Computed values

the first transition state in the aqueous oxidation of the Ge-Si bond of GeH(SiH3)F-SiH3 (a cluster model of SiGe) by peracetic acid, 3 further explicit waters, etchant at 1 mol/L, multistep oxidation; at this point: Si-O forms and 3 H transfers; B3LYP-D4/C-PCM; distance between the central Ge and the leaving Si: 2.412 angstrom; imaginary frequency magnitude: 542 1/cm
first intermediate in the aqueous cleavage of the Ge-Si bond of GeH(GeH3)2-SiH3 (a cluster model of SiGe) by F⁻, 3 further explicit waters, etchant at 1 mol/L, direct path with no adduct; at this point: with the bond broken and a new group on the center; B3LYP-D4/C-PCM; distance between the central Ge and the leaving Si: 3.552 angstrom; Ge–F bond distance (new bond): 1.882 angstrom; angle between the newly bound group and the leaving group at the reaction center: 162 deg
intermediate 1 in the scission of the Ge-Si bond of SiGe (cluster model Ge(GeH₃)(SiH₃)(OH)-SiH₃) by the OH⁻ anion in an aqueous medium, 3 further explicit waters, etchant at 1 mol/L, associative path; at this point: adduct; B3LYP-D4/C-PCM; distance between the central Ge and the leaving Si: 2.392 angstrom
TS1 for Ge-Si cleavage of Ge(SiH₃)(OH)₂-SiH₃ (SiGe cluster model) by HF + H₃O⁺ in aqueous solution, 3 further explicit waters, etchant at 1 mol/L, its parts already together, associative path; at this point: Ge-F forms and H transfer; B3LYP-D4/C-PCM; distance between the central Ge and the leaving Si: 2.394 angstrom; imaginary frequency magnitude: 138 1/cm; Ge···F distance for the bond being formed: 2.363 angstrom; angle between the forming bond and the leaving-group bond: 81 deg
the second intermediate in the aqueous oxidation of the Ge-Si bond of Ge(OH)2F-SiH3 (a cluster model of SiGe) by H2O2, 3 further explicit waters, etchant at 1 mol/L, multistep oxidation; at this point: with the bond broken and nothing in its place; B3LYP-D4/C-PCM; distance between the central Ge and the leaving Si: 4.971 angstrom
fourth transition state in the aqueous oxidation of the Ge-Si bond of GeH(OH)2-SiH3 (a cluster model of SiGe) by H2O2, 3 further explicit waters, etchant at 1 mol/L, multistep oxidation; at this point: Si-O breaks and 3 H transfers; B3LYP-D4/C-PCM; distance between the central Ge and the leaving Si: 4.376 angstrom; imaginary frequency magnitude: 609 1/cm
the intermediate in the aqueous cleavage of the Ge-Si bond of Ge(SiH3)3-SiH3 (a cluster model of SiGe) by F⁻, 3 further explicit waters, etchant at 1 mol/L, direct path with no adduct; at this point: with the bond broken and a new group on the center; B3LYP-D4/C-PCM; distance between the central Ge and the leaving Si: 3.567 angstrom; Ge–F bond distance (new bond): 1.896 angstrom; angle between the newly bound group and the leaving group at the reaction center: 167 deg
intermediate in the aqueous oxidation of the Ge-Si bond of GeHF2-SiH3 (a cluster model of SiGe) by peracetic acid, 3 further explicit waters, etchant at 1 mol/L, multistep oxidation; at this point: with the bond whole; B3LYP-D4/C-PCM; distance between the central Ge and the leaving Si: 2.419 angstrom
gaseous Ge(SiH3)4; PBE0-D3(BJ); Ge-L bond length (L bound through Si): 2.371 angstrom; IAO net atomic charge on the central germanium atom: -0.20 e; QTAIM atomic charge q(Ge) at the central atom: -0.66 e
the second transition state in the aqueous cleavage of the Ge-Si bond of GeH2(SiH3)-SiH3 (a cluster model of SiGe) by water, 3 further explicit waters, in pure water, direct path with no adduct; at this point: 2 H transfers; B3LYP-D4/C-PCM; distance between the central Ge and the leaving Si: 4.139 angstrom; imaginary frequency magnitude: 1047 1/cm
second intermediate in the aqueous oxidation of the Ge-Si bond of Ge(SiH3)(OH)2-SiH3 (a cluster model of SiGe) by HO2⁻, no further explicit waters, etchant at 1 mol/L, multistep oxidation; at this point: with the bond broken and nothing in its place; B3LYP-D4/C-PCM; distance between the central Ge and the leaving Si: 5.031 angstrom
third transition state in the aqueous oxidation of the Ge-Si bond of Ge(OH)2F-SiH3 (a cluster model of SiGe) by H2O2, 3 further explicit waters, etchant at 1 mol/L, multistep oxidation; at this point: H transfer; B3LYP-D4/C-PCM; distance between the central Ge and the leaving Si: 4.525 angstrom; imaginary frequency magnitude: 604 1/cm
transition state in the aqueous oxidation of the Ge-Si bond of GeH2(SiH3)-SiH3 (a cluster model of SiGe) by peracetic acid, 3 further explicit waters, etchant at 1 mol/L, one-step oxidation; at this point: Ge-O forms, Si-O forms, Ge-Si breaks, O-O breaks and 2 H transfers; B3LYP-D4/C-PCM; distance between the central Ge and the leaving Si: 2.492 angstrom; imaginary frequency magnitude: 481 1/cm; Ge···O distance for the bond being formed: 2.661 angstrom; angle between the forming bond and the leaving-group bond: 41 deg
second transition state in the aqueous oxidation of the Ge-Si bond of GeH2(SiH3)-SiH3 (a cluster model of SiGe) by HO2⁻, 3 further explicit waters, etchant at 1 mol/L, multistep oxidation; at this point: Ge-O forms, Ge-Si breaks and O-O breaks; B3LYP-D4/C-PCM; distance between the central Ge and the leaving Si: 2.594 angstrom; imaginary frequency magnitude: 388 1/cm; Ge···O distance for the bond being formed: 2.680 angstrom; angle between the forming bond and the leaving-group bond: 39 deg
intermediate in the aqueous oxidation of the Ge-Si bond of Ge(SiH3)(OH)2-SiH3 (a cluster model of SiGe) by H2O2, 4 further explicit waters, etchant at 1 mol/L, multistep oxidation; at this point: with the bond whole; B3LYP-D4/C-PCM; distance between the central Ge and the leaving Si: 2.441 angstrom
second saddle point along the reaction coordinate for Ge–Si cleavage by OH⁻ in water (SiGe modeled as a GeH(OH)₂-SiH₃ cluster), 3 further explicit waters, etchant at 1 mol/L, associative path; at this point: Ge-Si breaks; B3LYP-D4/C-PCM; distance between the central Ge and the leaving Si: 3.256 angstrom; imaginary frequency magnitude: 98 1/cm